| Formula | Symmetry | Case | Functional | Remark | Result |
|---|---|---|---|---|---|
| Si vacancy on Ni/Si-terminated δ-Ni2Si(001) | - | lowest-energy termination, no surface reconstruction | PBEsol + transition-state theory with r²SCAN vibrations | the same calculation in r2SCAN missed its lab check on pure metals' adatoms; its lowest form is Si vacancy plus Ni vacancy plus Ni adatom; a lower path may exist; a lower form of the defect may exist; may not be converged with the cell's size; this ideal face wouldn't be stable in equilibrium | base-10 logarithm of the defect diffusion coefficient (cm²/s) across [010] at 300 °C -12.7 |
| Rh2Si | Pnma | Si on Rh's site paired with one Rh vacancy | RPBE + transition-state theory with r²SCAN vibrations | the same calculation in r2SCAN missed its lab check on diffusion in compounds | log₁₀ of the defect's own diffusivity parallel to a (cm²/s, not multiplied by defect concentration) at 300 °C -11.9 |
| copper dialuminide (CuAl2) | I4/mcm | Cu self-interstitial | PBEsol + transition-state theory with r²SCAN vibrations | the same calculation in r2SCAN missed its lab check on diffusion in compounds | log10 of the defect diffusivity in the basal plane in cm²/s at 300 °C -12.0 |
| single zirconium atom adsorbed on the Si-terminated (021) facet of ZrSi2 in the C49 structure | - | bulk-truncated surface | r²SCAN + transition-state theory with r²SCAN vibrations | this method missed its lab check on pure metals' adatoms; a lower form of the defect may exist; uses lower magnetic states in which it wasn't relaxed; another, rearranged cut of this plane is lower; this ideal face wouldn't be stable in equilibrium | log10 of the defect diffusivity along [100] in cm²/s at 300 °C -13.8; log10 of the surface mass-transport diffusivity δD (cm³/s) at 100 °C along [100], stoichiometric crystal -54.7; log10 of the surface mass-transport diffusivity δD (cm³/s) at 300 °C along [100], stoichiometric crystal -38.8; log10 of the surface mass-transport diffusivity δD (cm³/s) at 400 °C along [100], stoichiometric crystal -34.4 |
| Ni2Al3 | P-3m1 | Ni-Al divacancy | RPBE + transition-state theory with r²SCAN vibrations | the same calculation in r2SCAN missed its lab check on diffusion in compounds; a lower path may exist | log10 Dd ∥ c (defect diffusivity in cm²/s, T = 300 °C) -12.8 |
| V_Al on Al-terminated C2/m CuAl(110) | - | ideal truncation of the bulk, most favorable termination, lattice angle β = 125° | RPBE + transition-state theory with r²SCAN vibrations | the same calculation in r2SCAN missed its lab check on pure metals' adatoms; a lower form of the defect may exist; this ideal face wouldn't be stable in equilibrium; the path runs obliquely to this direction | log10 of the defect diffusivity along [1-10] in cm²/s at 300 °C -7.5; log10 of the surface mass-transport diffusivity δD (cm³/s) at 100 °C along [1-10], stoichiometric crystal -21.6; log10 of the surface mass-transport diffusivity δD (cm³/s) at 300 °C along [1-10], stoichiometric crystal -17.3; log10 of the surface mass-transport diffusivity δD (cm³/s) at 400 °C along [1-10], stoichiometric crystal -16.2 |
| zirconium vacancy on the (100) surface of AuCu3-type Zr3Al with mixed Al/Zr termination | - | top atoms rearranged into the most stable geometry found in the bulk-terminated surface cell | PBEsol + transition-state theory with r²SCAN vibrations | the same calculation in r2SCAN missed its lab check on pure metals' adatoms | log10 D of the defect itself, not weighted by its concentration, in cm²/s at 300 °C -16.7; log10 of the surface diffusion coefficient for mass transport times layer thickness, δD_s in cm³/s, at 100 °C for the stoichiometric crystal -52.4; log10 of the surface diffusion coefficient for mass transport times layer thickness, δD_s in cm³/s, at 300 °C for the stoichiometric crystal -36.9; log10 of the surface diffusion coefficient for mass transport times layer thickness, δD_s in cm³/s, at 400 °C for the stoichiometric crystal -32.6 |
| ZrSi | Cmcm | Si on Zr's site paired with one Zr vacancy | r²SCAN + transition-state theory with r²SCAN vibrations | this method missed its lab check on diffusion in compounds; a lower path may exist | log10 Dd ∥ c (defect diffusivity in cm²/s, T = 300 °C) -26.4 |
| Al adatom on the CsCl-type RhAl(210) surface with Al termination | - | lowest-energy termination, no surface reconstruction | PBEsol + transition-state theory with r²SCAN vibrations | the same calculation in r2SCAN missed its lab check on pure metals' adatoms | base-10 logarithm of the defect diffusion coefficient (cm²/s) across [001] at 300 °C -11.1; log10 of the surface mass-transport diffusivity δD (cm³/s) at 100 °C across [001], stoichiometric crystal -41.7; log10 of the surface mass-transport diffusivity δD (cm³/s) at 300 °C across [001], stoichiometric crystal -30.2; log10 of the surface mass-transport diffusivity δD (cm³/s) at 400 °C across [001], stoichiometric crystal -27.0 |
| CaSi2 | R-3m | Ca vacancy | RPBE + transition-state theory with r²SCAN vibrations | the same calculation in r2SCAN missed its lab check on diffusion in compounds | log10 of the defect diffusivity in the basal plane in cm²/s at 300 °C -11.1 |
| Al adatom on Al/Pt-terminated fluorite PtAl2(110) | - | bulk-truncated surface | r²SCAN + transition-state theory with r²SCAN vibrations | this method missed its lab check on pure metals' adatoms; this ideal face wouldn't be stable in equilibrium | log10 of the defect diffusivity along [-110] in cm²/s at 300 °C -9.3 |
| Ir self-adatom on fcc Ir(111) | - | bulk-truncated surface | r²SCAN + transition-state theory with r²SCAN vibrations | this method missed its lab check; uses lower magnetic states in which it wasn't relaxed | log10 D of the defect itself, not weighted by its concentration, in cm²/s at 300 °C -6.2; log10 δD_s (cm³/s) at 100 °C -39.6; log10 δD_s (cm³/s) at 300 °C -29.2; log10 δD_s (cm³/s) at 400 °C -26.4 |